Computed values

Task: estimate the r2SCAN meta-GGA result for MgCu2SiS4 (I-42m) (under biaxial strain of +1.5% in the (001) plane).
Answer: lattice strain perpendicular to the (001) planes -1.956 %

Q: What does r2SCAN meta-GGA give for Au2AgIn2Sn (P-4m2) (under biaxial strain of -0.75% in the (001) plane)?
A: The lattice strain perpendicular to the (001) planes is 1.252 %.

Q: What does HSE06 hybrid DFT give for Ba2Sr2P2O (I4/mmm) (under biaxial strain of +1% in the (001) plane)?
A: The lattice strain perpendicular to the (001) planes is -0.519 %.

Q: What does r2SCAN meta-GGA give for BaFe2C2 (I4/mmm) (under biaxial strain of +3% in the (001) plane)?
A: The lattice strain perpendicular to the (001) planes is -1.956 %.

Q: What does r2SCAN meta-GGA give for ZnSiN2 (I-42d) (-1.2% biaxial strain in the (001) plane)?
A: The lattice strain perpendicular to the (001) planes is 1.293 %.

Q: What does r2SCAN meta-GGA give for GaAlP2 (I-42d) (under biaxial strain of +1.5% in the (001) plane)?
A: The lattice strain perpendicular to the (001) planes is -1.403 %.

Q: What does r2SCAN meta-GGA give for α-Sr2VO4 (I4/mmm) (under biaxial strain of +2% in the (001) plane)?
A: The lattice strain perpendicular to the (001) planes is -1.676 %.

Task: estimate the r2SCAN meta-GGA result for GaAl2P2As (I-4m2) (+4.5% biaxial strain in the (001) plane).
Answer: lattice strain perpendicular to the (001) planes -4.313 %

Task: estimate the r2SCAN meta-GGA result for CdY2Ag (P4/mmm) (under biaxial strain of +1.2% in the (001) plane).
Answer: lattice strain perpendicular to the (001) planes -1.294 %

Task: estimate the r2SCAN meta-GGA result for Fr2RhF5 (P4/mmm) (under biaxial strain of -2% in the (001) plane).
Answer: lattice strain perpendicular to the (001) planes 0.588 %

Task: estimate the HSE06 hybrid DFT result for RbK2ReO4 (I-4) (under biaxial strain of +1.6% in the (001) plane).
Answer: lattice strain perpendicular to the (001) planes -2.447 %

Q: What does r2SCAN meta-GGA give for Pb3SnSeTe3 (P4/mmm) (under biaxial strain of +3% in the (001) plane)?
A: The lattice strain perpendicular to the (001) planes is -0.269 %.

Q: What does r2SCAN meta-GGA give for HfPtPdCu (I-4m2) (+0.8% biaxial strain in the (001) plane)?
A: The lattice strain perpendicular to the (001) planes is -0.844 %.

Q: What does r2SCAN meta-GGA give for Mg5ZnO6 (P4/mmm) (+3% biaxial strain in the (001) plane)?
A: The lattice strain perpendicular to the (001) planes is -1.928 %.

Q: What does r2SCAN meta-GGA give for aluminum monoxycarbide (P-4m2) (under biaxial strain of +3% in the (001) plane)?
A: The lattice strain perpendicular to the (001) planes is -4.319 %.

Task: estimate the r2SCAN meta-GGA result for SnSi6C (P-42m) (under biaxial strain of +1.2% in the (001) plane).
Answer: lattice strain perpendicular to the (001) planes -1.076 %